compound  space group  case  functional  remark  calculated band gap (at 0% biaxial strain) [eV]  calculated band gap (at 0.8% biaxial strain) [eV]  calculated band gap (at 2% biaxial strain) [eV]  calculated band gap (at 4% biaxial strain) [eV]  calculated band gap (at 6% biaxial strain) [eV]  calculated band gap (at 8% biaxial strain) [eV]
cubic aluminum arsenide (AlAs)  F$\bar{4}$3m, #216  (100) biaxial tension, equal in-plane strains, zero out-of-plane normal stress  DFT-r2SCAN  on a k-mesh that may miss the band edges  1.81  1.72  1.59  1.39  1.23  1.00